Simulation summary

Crystal, Symmetry, Theory, ΔEf [eV atom⁻¹]
Ag₈KY, C2/m, PET-OMAD-S (machine-learned potential), 0.05